| compound | symmetry | system | method | remark | result | expt. |
|---|---|---|---|---|---|---|
| Pt5Au | P4/mmm | - | HSE03 | - | mean atomic volume 16 Å^3/atom | - |
| Rh5Co7 | P3m1 | - | TM | - | net magnetization 1.2 Bohr magnetons per atom | - |
| Pb3Zn3Se4Te2 | P3m1 | - | PET-OMAD-S (machine-learned potential) | without LO-TO splitting | top zone-centre optical mode 204 cm⁻¹ | - |
| NbCr2InB4 | Pmmm | - | PBEsol | - | compression modulus 220 GPa | - |
| SbN9 | R-3 | 0.5 GPa | HSE06+D3 | - | strong optical absorption onset E_onset at 10 μm⁻¹ 4.813 eV; reflectance at 589 nm 12.18 %; n at 589 nm 2.072; extinction coefficient at 589 nm 0.000; n at 193 nm 1.807; extinction coefficient at 193 nm 1.103 | - |
| Lu2AlNbO7 | Cm | +1.6% biaxial strain in the (001) plane, other dimensions held | HSE06@PBE | - | theoretical direct gap E_g,dir 6.215 eV | - |
| Sc2GaF9 | P-3m1 | -2.4% uniaxial strain along [0001] | LDA | doubtful | hole effective mass (harmonic mean over directions) 3.024 m₀ | - |
| CeAsSb | P4/nmm | - | PBEsol | - | formation energy per atom -0.9 eV atom⁻¹ | - |
| Cu2ZnGeSe4 | Pmn2_1 | -0.8% biaxial strain parallel to (100) | r²SCANh | - | theoretical energy band gap 0.9 eV | unstrained Cu2ZnGeSe4 (tetragonal): band gap = 1.63 eV |
| TaTiRu2 | Pmma | +1.5% biaxial strain parallel to (010) | r²SCAN | - | a 4.485 Å; b-axis lattice constant 4.358 Å; length of lattice vector c 6.415 Å; calculated density 11.42 g/cm3; average nearest-neighbor distance 2.573 Å; shortest Ta nearest-neighbour distance 2.584 Å | - |
| RuCo3Ni4Ge4 | P3m1 | - | r²SCAN | - | net magnetization 0.3 Bohr magnetons per atom | - |
| InAl2P2As | Imm2 | - | AFQMC | - | cohesive energy E_c 3.875 eV atom⁻¹ | - |
| Sr8TiRuO12 | R-3 | - | MACE-MPA-0 (machine-learned potential) | - | lowest zone-center optical phonon frequency (negative if imaginary) 72.88 cm⁻¹ | - |
| PtNi2Si6 | I4/mmm | - | MACE-MPA-0 (machine-learned potential) | - | mean atomic volume 14 Å^3/atom | - |
| C14H12N2Se4 | P-1 | 2 GPa | LDA | - | m_e* 0.75 m₀ | - |
| Mg3SSe2 | Immm | - | LDA | - | theoretical direct gap E_g,dir 1.841 eV | - |